* rhombohedral lanthanum aluminum oxide, point defect Sc$_{Al}$, overall spin moment 1 μB when the defect charge is +1, 0 μB when it is 0: DD-r²SCAN (remark: such values missed their lab check) classical (Franck-Condon) emission energy for radiative electron capture at charge +1 4.39 eV, vertical valence-band-to-defect transition energy, initial charge +1 1.86 eV
* V_O with added H near the a-Al$_{2}$O$_{3}$/a-SiO$_{2}$ interface, at a depth of 2.6 Å in amorphous Al$_{2}$O$_{3}$ from interface 1: DFT-HSE06 (remark: one site in one model; not checked against measurements) hydrogen binding energy (positive when bound, relative to the free atom) for a charge-conserving reaction at q = +1 3.64 eV
* GaP (gallium monophosphide), point defect Ru$_{Ga}$, charge -1, spin 1, about C3v symmetry, nucleus: P with 4 Ga at 2.36 to 2.38 Å, 5.98 Å from the atom with the most spin, mean of 3 alike: PBEsol on HSE06 geometries (remark: the ground state is unsure; the isotropic part lacks core polarization; in a test radical the isotropic part was over 25% off the all-electron value) isotropic component of the phosphorus-31 hyperfine tensor 19.7 MHz, ³¹P anisotropic hyperfine coupling constant b (A∥ = a + 2b) 1.35 MHz
* In-Zn-O in the amorphous phase (In:Zn at. ratio 5:1), O atom (bonded to 3 In and 1 Zn; 3.66 Å from the defect) at interstitial H (charge +1; as a hydroxyl; nearest metals In at 2.6 Å, In at 2.7 Å, In at 2.8 Å, In at 2.9 Å and In at 3.0 Å): DFT-r2SCAN (remark: not checked against measurements; a learned potential made the glass; without the cell's charged background, about 0.2 eV higher per unit of positive charge; with the core hole its sign may differ) initial-state O 1s core-level binding energy shift relative to the O average in the defect-free film 0.18 eV, initial-state oxygen 1s core-electron binding energy minus that of the same atom without the defect 0.04 eV
* reaction Ni(tmeda)(C2H4)Cl* → Ni(tmeda)Cl* + C2H4* on Al-terminated Ni2Al3(10-11), tmeda: tetramethylethylenediamine: harmonic transition-state theory on optB88-vdW//rev-vdW-DF2 (remark: the same calculation in rev-vdW-DF2 missed its lab check on barriers; the saddle has no imaginary mode on a rigid slab) log10(k$_{1}$/s⁻¹), forward step, T = 200 °C 12.8, log10(k$_{1}$/s⁻¹), forward step, T = 300 °C 12.8, log10(k$_{1}$/s⁻¹), forward step, T = 400 °C 12.7, 300 °C reverse rate constant per site at unit coverages, log10(k/s⁻¹) -4.2
* GaF$_{3}$(01-12) (5-fold-coordinated site), reaction Ga(Me2amd)2* + F* + H(Me2amd)(g) → Ga(Me2amd)3* + HF(g) (Me2amd = N,N'-dimethylacetamidinate) at a top Ga atom (originally bonded to 5 F), 2.01 nm² supercell: ωB97M-V//r²SCAN+rVV10 (remark: not checked against measurements; a state may be metastable) reaction energy of the ligand uptake step 0.94 eV
* rutile TiO2 with 1 Nd for Ti and 1 interstitial H in 16 formula units, lowest arrangement found, stress-free, space group P1, the ideal rutile cell's axes a ≤ b: DFT (LDA) (remark: the same calculation in PBEsol on the r2SCAN+rVV10 structure missed its lab check; the rutile cell is partly reconstructed; the rutile cell can't hold a distortion that may lower it) a-axis high-frequency permittivity ε$_{∞}$ 6.96, high-frequency dielectric constant along b 6.95, high-frequency dielectric constant along c 8.07
* otherwise H-covered Si(001)-2×1, with its top layer of Ge, reaction GeH2C4H9* → GeH3* + CH2C(CH3)2(g) (β-hydride elimination; the group's β H atom goes to the Ge atom that bore the alkyl) at the two atoms of one dimer (Ge-GeH2C4H9 and Ge-H), cell area 2.36 nm²: transition-state theory on HSE06-D3(BJ)//r²SCAN+rVV10 with a ωB97M-V cluster correction (remark: not checked against measurements) log₁₀[k(400 °C)/s⁻¹] for the barrier-crossing step -12.5, log₁₀[k(600 °C)/s⁻¹] for the barrier-crossing step -6.5, log₁₀[k(800 °C)/s⁻¹] for the barrier-crossing step -2.7, log₁₀[k(1000 °C)/s⁻¹] for the barrier-crossing step -0.2
* amorphous indium gallium zinc oxide with an atomic ratio of In:Ga:Zn = 5:1:3, H atom (neighbours Zn at 1.62 Å (which has 3 O), In at 2.00 Å (5 O), In at 2.44 Å (5 O); nearest O at 2.58 and 2.67 Å) at an O vacancy holding one H (charge +1; as H on metal; the missing O was bonded to 3 In and 1 Zn; nearest metals Zn at 1.9 Å, In at 2.1 Å, In at 2.2 Å, In at 2.8 Å and Zn at 3.0 Å): DFT-r2SCAN (remark: such values missed their lab check, which had only other elements; a learned potential made the glass) NQCC C_Q for ²H 0.053 MHz, EFG asymmetry parameter η 0.47
* rutile (titanium(IV) oxide), point defect Cr$_{Ti}$, charge 0, spin 1, about C2 symmetry, nucleus: O with 1 Cr at 1.76 Å and 2 Ti at 2.09 Å, 1.76 Å from the atom with the most spin: DD-PBE0 on HSE06 geometries isotropic hyperfine interaction with the oxygen-17 nucleus 6.61 MHz, ¹⁷O dipolar hyperfine coupling T (A∥ = a$_{iso}$ + 2T) 8.81 MHz, electric quadrupole interaction constant eQV_zz/h of O-17 2.54 MHz, local spin population from Voronoi analysis -0.078 electrons
* amorphous Al2O3 between TiN(001) electrodes, Ti atom (bonded to 1 H at 1.92 Å and 5 N at 2.04 to 2.16 Å; bonded to the added H; 1.9 Å into the electrode from the electrode's outer plane) at interstitial H (3.6 Å into the electrode from the electrode's outer plane) in a stack: r²SCAN ΔSCF (remark: atoms' shifts narrowly missed their lab check; one small model of the interface; the stack has a lower, rebuilt form) Ti 2p3/2 XPS peak position in binding energy (E$_{F}$ = 0, calibrated to one measured peak) 454.90 eV, Ti 2p binding energy shift with respect to the average peak position within the electrode without the defect -0.28 eV
* gaseous Ni(OH)(iPr-amd)⁻, doublet, anion of: (N,N'-diisopropylacetamidinato)(hydroxo)nickel: ωB97X-D3(BJ) zero-point vibrational energy (ZPVE) 6.946 eV
* a 6-atom Ti cluster on monolayer MoTe2, lowest form found, unreacted with the surface: HSE06+D3(BJ)//r²SCAN+rVV10 (remark: the same calculation in r2SCAN+rVV10 missed its lab check; the program warned about an electronic state) energy released per atom when isolated adatoms aggregate into the cluster (positive if exothermic) 1.05 eV, cohesive energy per atom of the adsorbed cluster, including its bonding to the surface, vs. free atoms (positive = bound) 3.03 eV
* fluorinated bixbyite In$_{2}$O$_{3}$(111), F areal density 3.4 × 10¹⁴ cm⁻², reaction In(N2H4)* + 3 F* → In vacancy + InF3(N2H4)(g) at a top In atom (originally bonded to 3 O and 3 F), 1.78 nm² supercell: RPBE//r²SCAN+rVV10 (remark: not checked against measurements; a state may be metastable) energy required for desorption of the etch product 2.87 eV
* wurtzite AlN in P63mc, Ru on Al's site, charge -2, 3 unpaired electrons: DFT-r2SCAN Ru displacement from the ideal lattice site 0.29 Å
* InGaZnO4 in P2/m, Li on Zn's site next to Mg on Zn's site, Ga and Zn ordered in rows, charge 0, spin 1/2, about C1 symmetry, nucleus: Ga with 5 O at 1.87 to 2.11 Å, 1.91 Å from the atom with the most spin: r²SCAN on HSE06 geometries (remark: the sign means little, as η is near 1) ⁶⁹Ga nuclear quadrupole coupling eQV_zz/h -11.3 MHz
* near-interface oxygen vacancy in a-HfO$_{2}$/a-Al$_{2}$O$_{3}$, at a depth of 5.5 Å in amorphous HfO$_{2}$ from interface 1, 3-fold coordinated by Hf: DFT-HSE06 (remark: one site in one model) total spin moment in charge state +2 0.00 μ_B, smallest Hf-Hf interatomic distance across the vacant site (charge state +2) 3.86 Å
* monoclinic gallia, N$_{O}$-Cl$_{O}$, charge +1, spin 1/2, on the O site with 3 Ga at a mean 1.91 Å and the O site with 3 Ga at a mean 1.87 Å, about C1 symmetry, nucleus: Ga with 4 O at 1.82 to 1.88 Å, 3.4 Å from the atom with the most spin: PBEsol on HSE06 geometries (remark: the isotropic part lacks core polarization) A$_{iso}$(⁶⁹Ga) -10.4 MHz, axial hyperfine coupling constant b of ⁶⁹Ga (with A∥ = a + 2b) 0.45 MHz
* thermal ALD of nickel films on Ni(111) from Ni(CH$_{2}$CHCH$_{2}$)$_{2}$, with H$_{2}$O as the second reactant, doses: 10 Pa for 2 s then 100 Pa for 10 s, with 5 s purges: a mean-field microkinetic model on r²SCAN+rVV10//rev-vdW-DF2 (worse than guessing on published processes) (remark: this model missed its lab check; the model has no sink for the precursor's carbon, so any that stays limits growth) minimum temperature of the ALD window, scanned from 50 to 400 °C 250 °C
* clean (0001) surface of cobalt, Mo atom (bonded to 8 C, and to 4 Co of the surface) of intact adsorbed Mo(C6H6)2, θ = 1.19 nm⁻²: PBEsol ΔSCF on r²SCAN+rVV10 geometries (remark: not checked against measurements; partly dissociated, with a bond stretched by over 18%; about the mean of a spin-split line; less sure for a transition metal in a compound) E$_{B}$(Mo 3d5/2) + Φ(adsorbate-free surface) − E$_{B}$(Mo 3d5/2 of Mo bonded to 12 C in gas-phase Mo(C$_{6}$H$_{6}$)$_{2}$) 0.33 eV
* amorphous In-Ga-Zn oxide (In:Ga:Zn = 1:3:6), Ga atom (bonded to 4 O; 3.02 Å from the defect) at an O vacancy holding one H (charge -1; as H on metal; the missing O was bonded to 1 Ga and 3 Zn; nearest metals Zn at 1.5 Å, Ga at 1.7 Å, Zn at 2.0 Å, Zn at 2.3 Å and Ga at 3.4 Å): LAK on r²SCAN geometries (remark: such values missed their lab check; a learned potential made the glass; metals trap two of the electrons, and in HSE06 such forms are almost never as stable as charge +1) ⁷¹Ga NMR quadrupolar coupling parameter C_Q 13.1 MHz
* HF$_{2}$⁻ attack on an In(OH)F(H$_{2}$O)-OIn(OH)$_{2}$(H$_{2}$O) cluster representing In$_{2}$O$_{3}$ with In–O bond rupture in aqueous medium, with 3 extra explicit water molecules and 1 M etchant, route where the new group first attaches to the metal: r²SCAN-D4/SMD//B3LYP-D4 (remark: this method missed its lab check; includes the metal's uptake of water; the metal may hold too few waters; forms with a further bridge, which can be much lower, were left out) relative free energy of the product complex (PC) at 25 °C, with the sum of the isolated reactants set to zero -76.2 kJ mol⁻¹
* monoclinic zirconium oxide in P2$_{1}$/c, monoclinic, Ta$_{Zr}$-Cl$_{O}$, -2 charge state, on the oxygen site with 3 zirconium neighbors between 2.05 and 2.16 Å: DFT-r2SCAN Bader partial charge q on one zirconium atom lying 4.1 Å from the defect center 2.48 e, average partial charge from Bader analysis of 2 oxygen atoms 4.5 Å away from the defect center -1.33 e, Bader partial charge q on one oxygen atom lying 4.7 Å from the defect center -1.37 e
* gaseous BH(tBu)2, name: bis(tert-butyl)borane: ωB97M-V without VV10//ωB97X-D3(BJ) permanent dipole moment 0.36 D